thermal ALD of Ir on Ir(111) using sequential pulses of CpIr(C2H4)2, O$_{3}$ and H$_{2}$, doses: 10 Pa for 2 s then 100 Pa for 10 s then 100 Pa for 10 s, with 5 s purges by a mean-field microkinetic model on optB88-vdW//rev-vdW-DF2 (worse than guessing on published processes) (remark: this model missed its lab check; the model has no sink for the precursor's carbon, so any that stays limits growth; no growth of Ir; that may be false, as this functional puts deposition too far uphill) → net Ir growth per cycle (100 °C) 0.030 atoms/nm²